Simulation summary

| formula | symmetry | system | measured | method | remark | enthalpy of formation [eV/atom] |
|---|---|---|---|---|---|---|
| Ni3In2 | Fddd | - | - | DFT-PBEsol | - | 0.09 |
| Hf2C | P-3m1 | - | - | DFT-r2SCAN | - | -0.76 |
| In2AlGaS4 | C2 | C2 order with 33% unlike pairs | - | DFT-PBEsol | - | -0.67 |
| tetragonal Mg₃Cd₂ZnS₆ | P4̄m2, #115 | - | - | DFT (LDA) | doubtful: it includes the strain energy of another functional's geometry | -1.11 |
| orthorhombic copper indium diselenide (CuInSe₂) | Ima2, #46 | atomic ordering with Ima2 symmetry | CuInSe2 (I-42d): formation enthalpy -200 kJ/mol | N12 | doubtful: it includes the strain energy of another functional's geometry | -0.35 |
| orthorhombic Lu₃ZrAs₄ | Cmmm, #65 | - | - | DFT-r2SCAN | - | -1.61 |
| Mo6SnGa | P4/mmm | - | - | DFT-r2SCAN | - | 0.18 |
| hexagonal TiNi₇ | P6̄m2, #187 | - | - | MS-B86bl | - | -0.16 |
| hexagonal Sc₃RuIr₂Ga₃ | P6̄2m, #189 | - | - | DFT-r2SCAN | - | -0.85 |
| rhombohedral Cs₃RhF₆ | R3̄, #148 | - | - | optB88-vdW | - | -2.69 |
| rhombohedral silver metavanadate (AgVO₃) | R3̄, #148 | - | - | DFT-PBEsol | - | -1.70 |
| orthorhombic V₃WCN₂ | Imm2, #44 | - | - | DFT-r2SCAN | - | -0.76 |
| La6Sn3O2 | I4/mmm | - | - | DFT-PBEsol | - | -1.57 |
| orthorhombic ordered Cs₀.₅Na₀.₅TaO₃ | Amm2, #38 | - | - | r2SCAN+rVV10 | - | -2.84 |
| orthorhombic FeSnPb | Ima2, #46 | - | - | PET-OMat-S (machine-learned potential) | - | 0.18 |
| rhombohedral Pt₃Se₄ | R3̄m, #166 | - | - | r2SCAN+rVV10 | - | -0.39 |